Calculated properties

An O atom (bonded to 4 Zn; 3.34 Å from the defect) at interstitial H (charge +1; as a hydroxyl; nearest metals Zn at 2.3 Å, Zn at 2.4 Å, Ga at 2.6 Å, Zn at 2.7 Å and Zn at 3.1 Å) in a-GaZnO (Ga:Zn = 1:2) was studied in HSE06 on r2SCAN geometries (remark: such values missed their lab check; a learned potential made the glass; includes a lasting rearrangement of the glass; the sign means little, as η is near 1), where its ¹⁷O NMR quadrupolar coupling parameter C_Q equals -1.72 MHz.
interstitial Li in amorphous TiSi (initial guess: largest voids, structure relaxed, mean across sites) was studied in RPBE on r2SCAN geometries (remark: the same calculation in r2SCAN missed its lab check; a learned potential made the glass; single hops understate the barrier to diffusion), where its energy barrier of the most facile single hop equals 1.11 eV and its solution energy at the saddle point of the lowest-barrier hop, relative to bulk Li equals 1.59 eV.
H in an interstitial position (H_i) in indium gallium zinc oxide (R3m) (modeled as ordered, q = +1 defects at 1E20/cm³, no phonon scattering by electrons or holes) was studied in r2SCAN + T-matrix and Boltzmann transport (remark: this method missed its lab check on dopants that give free carriers; the defect's scattering is probably a little low; the real, disordered material conducts heat much less well; rough, as an atom is too loosely held to be harmonic), where its mean defect scattering rate of 1 THz phonons equals 1.4 ns⁻¹ and its mean defect scattering rate of 1.5 THz phonons equals 13 ns⁻¹.
Within r²SCAN, a Zn atom (with a share of the trapped electrons; neighbours O at 1.95, 2.00 and 2.15 Å; nearest metal In at 2.72 Å; 1.75 Å from the defect) at an O vacancy (charge 0; the missing O was bonded to 2 In and 2 Zn; nearest metals In at 1.5 Å, Zn at 1.8 Å, Zn at 2.2 Å, Ga at 3.0 Å and In at 3.1 Å) in amorphous InGaZnO_x (In/Ga/Zn molar ratio 1/1/4) (remark: not checked against measurements; a learned potential made the glass; with the core hole its sign may differ) is found to have a Zn 1s binding energy shift without final-state effects, relative to the Zn average in the defect-free film of 0.89 eV and an initial-state chemical shift of the Zn 1s XPS binding energy from the same atom's defect-free value of 0.93 eV.
an H interstitial near the Si3N4/GaN(1-100) interface (3.4 Å deep in the amorphous Si3N4 measured from interface #2, number of bonds: 1 to N for charge +1 e, 1 to Si for charge -1 e) was studied in HSE (remark: one site in one model), where its net spin magnetic moment in charge state -1 equals 0.00 Bohr magnetons, its d(H–Si), shortest bond of the H atom, q = -1 equals 1.425 Å and its IAO atomic charge of H for the defect in charge state -1 equals -0.15 e.
A Ru atom (in O3Ru; bonded to 3 O, and to Si and 2 Co of the surface) of reacted RuO4 (split into O3Ru (on Co and Si) and O (on Co and Si)) on Si-terminated bare CoSi2(111) surface (outermost trilayer Si-Co-Si) (adsorbed at an areal density of 0.91/nm²) was studied in r2SCAN ΔSCF on r2SCAN+rVV10 geometries (remark: not checked against measurements; other products may be lower; less sure for a transition metal in a compound), where its shift in Ru 3d5/2 core ionisation energy (binding energy plus adsorbate-free surface work function) relative to ruthenium attached to 4 O in RuO4 gas equals -10.37 eV, its ruthenium 3d5/2 chemical shift (initial-state part, relative to ruthenium bonded to 4 O in RuO4 vapour, after adding the work function of the surface without adsorbates) equals -5.98 eV and its final-state (FS) term of the Ru 3d5/2 CLS (ref. Ru bound to 4 O in RuO4 gas, adsorbate-free surface WF added) equals -4.39 eV.
the metathesis reaction GeH3Cl + BH3 → GeH4 + BH2Cl in the gas phase was studied in PBE0-D3(BJ)//ωB97X-D3(BJ) (remark: not checked against measurements), where its enthalpy of reaction at 298 K equals -36.6 kJ/mol.
Within PW6B95-D3(BJ)//ωB97X-D3(BJ), the gas-phase silylation RhCl(PF3)2 + SiHCl3 → Rh(SiCl3)(PF3)2 + HCl (remark: not checked against measurements) is found to have an enthalpy of the singlet transition state for step 2 of 2 relative to the separated reactants at 298 K of -9.6 kJ/mol.
Within r2SCAN-D4/SMD//B3LYP-D4 with no outer waters and a literature proton hydration energy, the aqueous equilibrium [Fe(C2H8N2)(H2O)4]²⁺ ⇌ [Fe(C2H8N2)(OH)(H2O)3]⁺ + H⁺ (ligand, in any protonation state: ethylenediamine) (remark: the same calculation in ωB97M-V/SMD missed its lab check; the method's mean absolute error on like measurements is 4.0 log units) is found to have an ionisation constant pKa at 25 °C of 9.3.
Within HSE, an O vacancy with added 2 H near the interface of amorphous Al2O3 on ZnO(11-20) (0.5 Å from interface 1 on the amorphous Al2O3 side) (remark: one site in one model; not checked against measurements) is found to have a binding energy of 2 H relative to free atoms (positive = bound), in charge state 0 before and after of 5.38 eV.
Within GGA-PBEsol, the solute W on the (0001) surface of Ru (P63/mmc) (unreconstructed, with the A step (close-packed, with a square microfacet), on the vicinal (01-19) surface with terraces 10.5 Å wide on average, between A and B steps in turn, one W per 8.1 Å of step, with W in place of a step-edge Ru atom) (remark: converged only to about 0.04 eV) is found to have a work function minus that of the bare surface of -0.02 eV.
A Si atom (bonded to 3 O at 1.65 to 1.70 Å and 1 Si at 2.36 Å; 1.3 Å from the defect's centre; 1.5 Å into the amorphous SiO2 from the interface) at an O vacancy (charge -2; 0.4 Å into the amorphous SiO2 from the interface) in a stack of SiO2-covered Si3N4 was studied in PBEsol ΔSCF on HSE06 geometries (remark: atoms' shifts narrowly missed their lab check; one small model of the interface; the carrier is trapped on other atoms nearby; the frozen core made Si's shifts 12% too large in test molecules; includes this model's interface dipole), where its ΔBE(Si 2p) vs. the interior mean of defect-free amorphous Si3N4 equals -0.55 eV, its Si 2p core-level shift in the initial-state approximation, relative to the average for atoms inside the amorphous Si3N4 in the absence of the defect equals -0.66 eV and its Si 2p final-state shift, referenced to the mean peak position in the interior of the pristine amorphous Si3N4 equals 0.11 eV.
An In atom (bonded to 5 O; to 6 O without the defect; 2.36 Å from the defect) at an O vacancy (charge +2; the missing O was bonded to 2 In and 2 Zn; nearest metals Zn at 2.3 Å, In at 2.3 Å, In at 2.4 Å, Zn at 2.9 Å and Zn at 3.2 Å) in amorphous In-Ga-Zn oxide (In:Ga:Zn = 1:1:2) was studied in LAK on r2SCAN geometries (remark: such values missed their lab check, which had only other elements; a learned potential made the glass; includes a lasting rearrangement of the glass), where its quadrupole coupling constant C_Q of ¹¹⁵In equals 210 MHz.
the oxygen interstitial (O_i) in the vicinity of the SiO2–4H-SiC(11-20) interface (site in a-SiO2 at 1.0 Å from interface no. 2, coordinated by 2 Si in the +2 state and by 2 Si in the -2 state) was studied in TASK (remark: one site in one model; includes a wider rearrangement of the stack; its rebonding leaves an atom further out short of a bond; the defect moves or rebonds away from this site; its depth differs with its charge; the same calculation in HSE06 missed its lab check), where its Hubbard U of the defect level, U_eff, with q = 0 as the middle charge state equals -0.31 eV.
A surface Hf atom (bonded to 4 O and 2 F, and to N of the adsorbate; 1.0 Å below the adsorbate-free surface's top heavy atom) beside intact adsorbed HNMe2 on fluorinated m-HfO2(001) with 7.6 bridging F/nm² (adsorbed at an areal density of 0.95/nm²) was studied in PBEsol ΔSCF on r2SCAN+rVV10 geometries (remark: its lab check passed, but had no case like this; one of several forms of this termination; the surface is metastable, as it has a lower form; less sure for a transition metal in a compound), where its Hf 4f7/2 relative binding energy (substrate line set to zero) equals -0.01 eV.
the metathesis reaction HfH3(CH3O) + BH3 → HfH4 + BH2OCH3 in the gas phase was studied in collision-limit rate theory on r2SCAN-D4//ωB97X-D3(BJ) (remark: not checked against measurements; no saddle was found, and the real rate may be far lower; the pair may be trapped as a complex), where its upper bound on log10(k∞/cm³ molecule⁻¹ s⁻¹) at 100 °C equals -19.7, its upper bound on log10(k∞/cm³ molecule⁻¹ s⁻¹) at 200 °C equals -17.5, its upper bound on log10(k∞/cm³ molecule⁻¹ s⁻¹) at 300 °C equals -16.1 and its upper bound on log10(k∞/cm³ molecule⁻¹ s⁻¹) at 400 °C equals -15.1.
Within r2SCAN+rVV10, a shorted capacitor of wurtzite AlN (0001) between CoAl(110) electrodes (8 cation planes thick, CsCl-type CoAl strained to fit the film, abrupt single-domain model, polarized from bottom to top, with one N vacancy in the outermost layer at the bottom interface, one per 42 Å², neutral cell, planes counted from the interface that the polarization points away from) (remark: not checked against measurements) is found to have a DOS at the Fermi level in cation layer 7 of 0.0040 per eV per cation and a DOS at the Fermi level in cation layer 8 of 0.019 per eV per cation.
Within CCSD(T)//ωB97X-D3(BJ), the gas-phase reaction of (1,3-butadiene)(cyclopentadienyl)rhodium with HBr to form Rh(CH2CHCHCH2)Br and cyclopentadiene (remark: the same calculation in ωB97M-V missed its lab check on transition metals' reaction enthalpies) is found to have an enthalpy of reaction at 298 K of 87.1 kJ/mol.
Within rev-vdW-DF2 on r2SCAN+rVV10 geometries, the reaction Na-O + NH3 → Na-NH2 + H-O of one molecule with one Na-O bond in amorphous-phase Na2Si2O5 (one Na–O bond (2.27 Å, chosen for a low saddle-point energy), Na under attack 4-fold coordinated by O, leaving O shared by 1 Si and 3 Na at 88°, 120° and 139° to the bond) (remark: the same calculation in r2SCAN+rVV10 missed its lab check on reaction energies; a learned potential made the glass; other bonds change too; the search is unsure in glasses with a metal; includes a lasting rearrangement of the glass) is found to have a reaction energy relative to the gas-phase molecule and the pristine glass (negative = exothermic) of 0.37 eV.
Al on Si's site in TiSi2 (Cmcm) (the lowest of the inequivalent sites) was studied in RPBE on r2SCAN geometries (remark: not checked against measurements), where its heat of solution of aluminum (references: bulk Al and bulk Si) equals -0.09 eV.
Within G0W0@ωB97X-D3(BJ)//ωB97X-D3(BJ), gaseous MoCp(CO)2 (name: dicarbonyl(cyclopentadienyl)molybdenum) (remark: not checked against measurements) is found to have an ionization energy of occupied level 13, counted from the highest, degenerate levels grouped of 15.0 eV, an ionization energy of occupied level 14, counted from the highest, degenerate levels grouped of 17.7 eV, an ionization energy of occupied level 15, counted from the highest, degenerate levels grouped of 17.9 eV, an ionization energy of occupied level 16, counted from the highest, degenerate levels grouped of 18.0 eV, an ionization energy of occupied level 17, counted from the highest, degenerate levels grouped of 18.4 eV and an ionization energy of occupied level 18, counted from the highest, degenerate levels grouped of 23.0 eV.
Within ωB97M-V//ωB97X-D3(BJ), the reactant complex of the gas-phase oxidative addition MoHCp(CO)2 + N2H4 → MoH(NH2)2Cp(CO)2 (singlet state) (remark: not checked against measurements) is found to have a H − H(separated reactants) at 298 K of -142.0 kJ/mol.
Within HSE, substitutional Re on the In site (Re_In) in cubic indium(III) oxide (In site type: 6 × O at mean 2.19 Å, spin polarization 1 μB at q = +3 and 2 μB at q = +2) is found to have a total mass-weighted distortion ΔQ (+3/+2) of 2.19 amu^½ Å and a largest atom displacement on changing charge state, +3/+2 of 0.18 Å.
atomic Ni incorporated interstitially in silicon-rich a-SiN:H ([H] = 13 at.%) (q = +2 e, Fermi level in mid-gap, arithmetic mean over the global-minimum sites of the cells) was studied in HSE06 on r2SCAN geometries (remark: not checked against measurements; the glass is a bond-switching model; the glass settled further in some cells), where its solution energy relative to a free Ni atom equals -0.61 eV.
Within r²SCAN, beryllium selenide (F-43m) (pure shear stress on the (111) plane in the [1-10] direction) is found to have an E_strain at shear strain γ = 1.4% of 0.5 meV/atom, an E_strain at shear strain γ = 3.5% of 3.1 meV/atom, an E_strain at shear strain γ = 7% of 12.4 meV/atom, an E_strain at shear strain γ = 10.5% of 27.4 meV/atom, an E_strain at shear strain γ = 14% of 48.0 meV/atom and an E_strain at shear strain γ = 17.5% of 73.4 meV/atom.
Within LAK on r2SCAN geometries, P-doped ZnSe (F-43m, 6.25% of Se sites substituted, 1.4×10²¹ cm⁻³) (periodic neutral impurities, r2SCAN lattice of the undoped host, spin-orbit coupling neglected) (remark: not checked against measurements) is found to have a spectral weight of the unfolded band at the Fermi surface of 69 %, a site-projected band weight on P (Fermi surface) of 16 % and a Fermi-surface band character from the original atom on the dopant site, before substitution of 4.8 %.
Within HSE06 on r2SCAN geometries, an O atom (bonded to 4 Zn at 1.92 to 2.07 Å) in a-InZnO (In:Zn = 1:2) (quenched structure 5, no defects) (remark: such values missed their lab check; a learned potential made the glass) is found to have a ¹⁷O NMR quadrupolar coupling parameter C_Q of -1.56 MHz.
Substitutional Be on the Al site paired with a vacancy on the N sublattice (Be_Al–V_N) in wurtzite aluminum nitride (μ_tot(q = +1) = 1 μB, μ_tot(q = 0) = 0 μB) was studied in HISS (remark: such barriers missed their lab check, and real ones can be far lower), where its classical e⁻ capture barrier (CCD curve crossing, q_initial = +1) equals 2.14 eV, its Eb (Marcus), electron capture, q = +1 equals 1.89 eV, its classical barrier for hole capture at charge state 0 (configuration-coordinate diagram) equals 0.31 eV and its Marcus-theory energy barrier to hole capture, initial charge 0 equals 0.22 eV.
a free-standing (-111) film of 6 cation layers cut from monoclinic (P21/c) HfO2 (bare, doped with 1 Ta for Hf and 1 N for O per 44 Å² cell, dopants in the second cation layer) was studied in r2SCAN+rVV10 (remark: not checked against measurements), where its dopant-induced mean bond-vector change of cation layer 1 (layers counted from the face near the dopants) equals 0.07 Å, its dopant-induced mean bond-vector change of cation layer 2 (layers counted from the face near the dopants) equals 0.09 Å, its dopant-induced mean bond-vector change of cation layer 3 (layers counted from the face near the dopants) equals 0.04 Å, its dopant-induced mean bond-vector change of cation layer 4 (layers counted from the face near the dopants) equals 0.02 Å, its dopant-induced mean bond-vector change of cation layer 5 (layers counted from the face near the dopants) equals 0.01 Å and its dopant-induced mean bond-vector change of cation layer 6 (layers counted from the face near the dopants) equals 0.01 Å.
Substitutional C on the O site paired with substitutional Y on the Zr site (C_O–Y_Zr) in HZO (Pc) (polar orthorhombic phase, Hf and Zr in alternate (001) planes, charge +1, at a 3-fold site of O, C1 symmetry, local vibrational mode: the only one) was studied in PBEsol at r2SCAN's lattice (remark: its lab check passed, but had no case like this), where its harmonic vibrational wavenumber equals 910 1/cm.
Within HSE06 ΔSCF on r2SCAN+rVV10 geometries, a C atom (bonded to 3 H and C) of intact adsorbed EtSH on unfunctionalized (10-10) face of ZnO in the wurtzite structure (adsorbed at an areal density of 0.75/nm²) (remark: not checked against measurements; at best metastable, as a reacted form is lower) is found to have a C 1s core-level shift (CLS) with respect to carbon bonded to 3 H and one C in the free ethanethiol molecule of -0.12 eV.
La-doped polar orthorhombic ZrO2 (Pca2₁) with La on 6.25% of cation sites and charge-compensating vacancies on 1.56% of O sites ((001) epitaxial film, biaxial strain of -3%, alloy modelled by one Zr30La2O63 SQS, spatially uniform switching by oxygen transit through the metal planes, via Pbcm) was studied in GGA-PBEsol (remark: not checked against measurements), where its ferroelectric switching energy barrier equals 96.4 meV per formula unit, its energy offset of the reversed-polarization state from the starting state, without dopant migration equals 5.6 meV per formula unit and its half the switched polarization along c equals 62.9 μC/cm2.